First-principles data

1. dissociation of adsorbed CH3CH(CH2)CH3 into adsorbed CH3C(CH2)CH3 and H on the Al/Co-terminated CoAl(110) surface: r²SCAN+rVV10//rev-vdW-DF2 (remark: the same calculation in rev-vdW-DF2 missed its lab check; the slab's lower magnetic state isn't used) activation barrier relative to the adsorbed reactant 0.14 eV
2. clean Ru(0001) surface, O atom (in CO; bonded to C) of reacted COS (split into CO (on Ru) and S (on Ru)), adsorbed at a surface density of 0.99 × 10¹⁴ per cm²: PBEsol ΔSCF on r²SCAN+rVV10 geometries (remark: its lab check passed, but had no case like this; other products may be lower) BE(O 1s) relative to the Fermi edge with single-line experimental calibration 531.76 eV
3. aniline adsorbed on hydroxylated bixbyite Y2O3(111), with 3.1 bridging OH per nm², intact molecule, surface coverage 0.52 nm^-2: RPBE-D3//r²SCAN+rVV10 (remark: not checked against measurements; a bond of the surface opens) E_slab+ads − E_slab − E_ads,free -1.29 eV
4. gaseous ZrCp2Cl, name: chlorobis(cyclopentadienyl)zirconium: r²SCAN-D4//ωB97X-D3(BJ) (remark: not checked against measurements; a ground state's spin is unsure) EA_adiab 0.48 eV, first VDE of the corresponding monoanion 0.57 eV
5. gas-phase reaction MoF2Cl3 → MoFCl3 + F: ωB97M(2)//PBE0-D3(BJ) bond dissociation energy at 298 K (as an enthalpy) 346.6 kJ/mol
6. InGaZnO4 in P2/m, V(In)-Si(Ga), Ga and Zn ordered in rows, charge -1, spin 1/2, on the In site with 6 O at a mean 2.19 Å, about C1 symmetry, nucleus: O with 1 Zn at 2.02 Å and 2 In at 2.24 Å, with the most spin: HSE06 site-projected net spin of p character (PAW sphere) 0.725 electrons
7. α-cristobalite SiO2(101) with surface densities of 2.4 × 10^14 cm⁻² OSiMe3 and 2.4 × 10^14 cm⁻² OH, etch step (*O)Si(CH3)3 + H2O(g) → (*O)Si(CH3)2(OH) + CH4(g) (H2O replacing CH3), periodic surface cell, 1.63 nm² in area: r²SCAN+rVV10 (remark: not checked against measurements) E_ads of the reactant prior to reaction (more negative = stronger binding) -0.81 eV, E_rxn, isolated reactants to isolated products -1.64 eV, reaction energy before product desorption, relative to the separated reactants -1.58 eV
8. silicon adatom on the silicon-terminated (10-11) face of C40-phase NbSi2, most stable rearrangement of the surface atoms found with 1×1 periodicity: RPBE (remark: not checked against measurements; this form of the face wouldn't be stable in equilibrium) effective formation energy with chemical potentials set by the stoichiometric bulk crystal at 300 °C -0.09 eV
9. Te segregated at the Σ5 (310)[001] symmetric tilt grain boundary in fcc Ag, A = 1.07 nm² per solute: PBEsol (remark: only its sign in r2SCAN was checked against measurements) Rice-Wang change in work of separation per solute atom, solute left in its as-cleaved position (negative if embrittling) -0.57 eV
10. aqueous reaction of H2SO4 with B(OH)2-OSi(OH)3 (a model cluster for borosilicate glass) that breaks the B–O bond, associative reaction path, 1 M etchant as a preformed complex, 3 added explicit waters: LC-ωPBE-D3(BJ)/SMD//B3LYP-D4 (remark: this method missed its lab check) reactant-complex free energy at 25 °C, referenced to the free reactants 20.9 kJ/mol, Gibbs free energy of the first transition state (B-O bond formation and 2 H transfers) relative to the separated reactants at 25 °C 58.6 kJ/mol, Gibbs free energy of the first intermediate (adduct) relative to the separated reactants at 25 °C 30.6 kJ/mol, G(TS2, 2 H transfers) − G(separated reactants) at 25 °C 44.9 kJ/mol, ΔG of the second intermediate vs. separated reactants (adduct, 25 °C) 44.6 kJ/mol, Gibbs energy ΔG of the B–O bond-breaking transition state TS3 at 25 °C referenced to infinitely separated reactants 61.9 kJ/mol
11. Al2O3 on Al0.25Ga0.75N(0001), Al atom (bonded to 3 N at 1.88 to 1.91 Å; 1.9 Å from the defect's centre; 6.0 Å into the Al0.25Ga0.75N from the interface at the Ga face (0001) of Al0.25Ga0.75N) at an N vacancy (charge 0; spin moment 1 μB; 6.1 Å into the Al0.25Ga0.75N from the interface at the N face (000-1) of Al0.25Ga0.75N) in a stack: PBEsol ΔSCF on HSE06 geometries (remark: atoms' shifts narrowly missed their lab check; one small model of the interface; the glass has partly ordered; includes a move of the unpaired electrons, which photoemission may not show; the frozen core made Al's shifts 12% off in test molecules) final-state contribution to the Al 2p binding-energy shift relative to the mean line inside defect-free Al0.25Ga0.75N -0.51 eV
12. Mo(NH)(OH)Cl* → Mo(NH)(OH)* + Cl* on the Mo/N-terminated β-Mo2N(001) surface: rev-vdW-DF2 (remark: this method missed its lab check) activation barrier relative to the adsorbed reactant 0.09 eV
13. monoclinic HfO2 in P21/c, Hg on Hf's site, net spin 1 μB at charge +1 and 0 μB at charge 0: HSE06 (remark: such values missed their lab check) Franck–Condon relaxation energy in charge state +1 after a vertical transition from charge state 0 0.86 eV, dimensionless Huang–Rhys coupling constant S for the defect relaxing in charge state +1 from its charge 0 geometry 48, ħΩ (charge +1, +1/0 configuration coordinate) 13 meV, Franck–Condon relaxation energy in charge state 0 after a vertical transition from charge state +1 1.25 eV, dimensionless Huang–Rhys coupling constant S for the defect relaxing in charge state 0 from its charge +1 geometry 70, ħΩ (charge 0, +1/0 configuration coordinate) 15 meV
14. CHC-covered Al-terminated θ-CuAl2(001), slab area 1.46 × 10⁻¹⁴ cm² per cell: optB88-vdW//rev-vdW-DF2 (remark: not checked against measurements) mean reaction energy per adsorbate for forming the adlayer from CH4(g) and H2(g), at 0.7 nm⁻² 3.21 eV
15. a-In-Ga-O (cation ratio In:Ga = 1:5), O vacancy (charge +1; the missing O was bonded to 4 Ga; nearest metals Ga at 1.9 Å, Ga at 2.2 Å, Ga at 2.3 Å, Ga at 2.4 Å and Ga at 3.5 Å): LAK on r²SCAN geometries (remark: not checked against measurements; a learned potential made the glass; it may ionize in a larger cell; this form is never the stable one in HSE06) In, Ga and H hyperfine-induced ESR width (SD of the full spectrum about its centre) 81.6 mT, square root of the second central moment of the full EPR spectrum due to In, Ga and H hyperfine interactions without the nucleus contributing most 20.0 mT, normalized participation ratio of the spin density (~180-atom cell) 0.039
16. clean Co(0001) surface, O atom (in Cl2MoO; bonded to Mo, and to 2 Co of the surface) of the adsorbed product of the step MoO2Cl2 → MoOCl2* + O*, adsorbed at a surface density of 1.19 × 10¹⁴ per cm²: r²SCAN ΔSCF on r²SCAN+rVV10 geometries (remark: not checked against measurements; the product may have lower forms) ΔEB(O 1s) relative to Mo-bonded O in MoO2Cl2 gas with the surface's pre-adsorption work function added -2.83 eV, O 1s XPS shift due to initial-state effects, relative to Mo-bound O in MoO2Cl2 vapor, after adding the work function of the surface without adsorbate 0.28 eV, electronic relaxation part of the work-function-corrected oxygen 1s XPS shift vs. O attached to Mo in MoO2Cl2 vapour (Φ of the adsorbate-free surface added) -3.11 eV
17. α-Al2O3, Zr(Al): HSE06 (remark: less sure for a partly filled d or f shell; a charge may not be stable; the host's gap may be too narrow; this method missed its lab check) ε(1−/2−) − Ev 8.00 eV, Ec − ε(1−/2−) 0.11 eV
18. diamond cubic Si in Fd-3m, C on Si's site next to interstitial Cr, charge 0, spin 2, about Cs symmetry, nucleus: Si with 4 Si at 2.36 Å, 3.3 Å from the atom with the most spin: DD-PBE0 on HSE06 geometries spin-up minus spin-down electron count in the atom's Voronoi cell 0.021 electrons
19. C in Fd-3m, Cu(C), charge -1, spin 1, about C2v symmetry, nucleus: Cu with 8 C at 1.76 to 2.49 Å, part of the defect and with the most spin: PBEsol on HSE06 geometries (remark: transition-metal guests' couplings missed their lab check; the orbital term is left out, and may be large) ⁶³Cu anisotropic hyperfine constant b (A∥ = a + 2b) -53.6 MHz
20. gadolinium-doped wurtzite GaN (8.33% of cation sites), (0001) thin film under -3% biaxial strain, one quasirandom Ga44Gd4N48 supercell, monodomain state: r2SCAN (remark: the same calculation in r2SCAN+rVV10 missed its lab check) clamped-film piezoelectric coefficient d33,f along the film normal 1.19 pm/V
21. Co at the Σ3 (111)[1-10] symmetric tilt grain boundary of bcc W, ground-state solute position, one solute per 0.70 nm² of boundary: r2SCAN shortest Co–W interatomic distance involving the solute 2.25 angstrom, Bader partial charge of the Co impurity atom -0.69 e, Hirshfeld magnetic moment of the Co solute 0.00 Bohr magnetons, Voronoi volume VV of solute Co 13.2 Å³
22. hcp Re (30-31)[1-210] symmetric tilt grain boundary: r2SCAN (remark: not checked against measurements) perfect-crystal cleavage energy for the planes of the boundary 6.66 J/m^2
23. SiGe (F-43m) at 6.25% Tl occupancy of the Si site (1.5×10²¹ Tl atoms per cm³), ordered alloy, periodic dopants in charge state q = 0, undoped lattice parameters from r2SCAN, w/o SOC: TASK on r²SCAN geometries (remark: not checked against measurements) shift of the lowest VBM sublevel (doped − undoped) -0.993 eV, share of the valence-band-edge spectral weight in the lowest split level 14 %, change in energy with doping of the next-to-lowest level arising from valence band edge splitting 0.350 eV, spectral weight of the second-lowest sublevel of the split valence band edge 82 %
24. a-In-Zn-O (cation ratio In:Zn = 2:1), In atom (with a share of the trapped electrons; neighbours O at 2.20, 2.21, 2.27, 2.30 and 2.32 Å; nearest metal Zn at 2.91 Å; 2.67 Å from the defect) at interstitial H (charge -1; as a hydroxyl; nearest metals Zn at 2.3 Å, Zn at 2.5 Å, In at 2.7 Å, In at 2.9 Å and In at 2.9 Å): r2SCAN (remark: not checked against measurements; a learned potential made the glass; it may ionize in a larger cell; metals trap two of the electrons, and in HSE06 such forms are almost never as stable as charge +1; includes a lasting rearrangement of the glass; without the cell's charged background, about 0.2 eV higher per unit of positive charge; with the core hole its sign may differ) initial-state In 1s binding energy relative to the average for indium in the defect-free film 0.12 eV, In 1s binding energy shift in the initial-state approximation, relative to the same atom without the defect 0.25 eV
25. Mo in Im-3m, freestanding 1.78-nm-thick (110)-oriented thin film, thickness: 8 atomic layers, adsorbate: H (ordered, top side only), coverage: 7.1 atoms/nm²: r2SCAN (remark: not checked against measurements) adsorption energy per H atom relative to ½ H2 (negative = bound, no ZPE) -0.81 eV
26. the reaction BN* → B* + N* on Si-terminated C54-TiSi2(111): harmonic transition-state theory on rev-vdW-DF2 (remark: this method missed its lab check on barriers; the surface itself rearranges; the barrier may be too low, as DFT didn't follow the whole path) log10 k_fwd (s⁻¹) at 200 °C -0.9, log10 k_fwd (s⁻¹) at 300 °C 1.6, log10 k_fwd (s⁻¹) at 400 °C 3.3, log10 of the reverse rate coefficient in s⁻¹ per surface site at 300 °C, for unit coverages of the reacting species 0.8
27. gaseous WOCl4(C2H4)⁺, doublet, rearranged, cation of: tetrachloro(ethylene)oxotungsten: ωB97X-D3(BJ) W–O interatomic distance 1.659 angstrom, d_min(W–Cl) 2.205 angstrom, d_min(W–C) 3.688 angstrom
28. non-crystalline In2O3, In atom (neighbours O at 2.08, 2.09, 2.12, 2.28 and 2.38 Å; nearest metal In at 3.29 Å; 4.12 Å from the defect) at an O vacancy (charge +1; the missing O was bonded to 4 In; nearest metals In at 1.9 Å, In at 2.2 Å, In at 2.3 Å, In at 2.6 Å and In at 3.6 Å): r2SCAN (remark: a learned potential made the glass; it may ionize in a larger cell; this form is never the stable one in HSE06) site-projected s spin magnetisation (PAW sphere) 0.007 electrons, spin-up minus spin-down p occupancy of the atom's PAW sphere 0.000 electrons, local d spin magnetization in the PAW sphere 0.001 electrons
29. GaP, W(Ga), most stable configuration of each charge state: HSE06 (remark: not checked against measurements) hydrostatic strain-induced shift in formation energy for charge state q = 0 at ΔV/V = -1.5% 20 meV, hydrostatic strain-induced shift in formation energy for charge state q = 0 at ΔV/V = +1.5% -18 meV, formation energy relative to the unstrained crystal at -2% biaxial strain in the (001) plane, most stable orientation, defect charge 0 -16 meV, formation energy relative to the unstrained crystal at +2% biaxial strain in the (001) plane, most stable orientation, defect charge 0 -63 meV, E_form(ε = -1%) − E_form(ε = 0), uniaxial σ ∥ [110], q = 0, lowest-energy orientation -3 meV, E_form(ε = +1%) − E_form(ε = 0), uniaxial σ ∥ [110], q = 0, lowest-energy orientation -14 meV
30. isolated Ir adatom on Rh(111) under 1.5% biaxial tensile strain: PBEsol (remark: not checked against measurements; functionals disagree on its spin) activation energy for adatom hopping along the easiest direction 0.320 eV
31. isolated neutral Ar–Sb diatomic system, state: lowest found, energy reference: free atoms: scalar-relativistic Hartree-Fock (remark: not checked against measurements) potential energy of interaction with the atoms 1.2 Å apart 80.84 eV, potential energy of interaction with the atoms 1.3 Å apart 56.57 eV, potential energy of interaction with the atoms 1.4 Å apart 39.51 eV, potential energy of interaction with the atoms 1.5 Å apart 27.67 eV, potential energy of interaction with the atoms 1.6 Å apart 19.55 eV, potential energy of interaction with the atoms 1.8 Å apart 10.23 eV
32. zinc-blende AlAs in F-43m, Cl on As's site, charge +2: PBEsol (remark: rough, as an atom is too loosely held to be harmonic) Cl–Al stretching force constant for the nearest Al atom -0.4 eV/Å², k_stretch(Cl–Al) for the 2nd–4th closest Al atoms to Cl -0.7 eV/Å²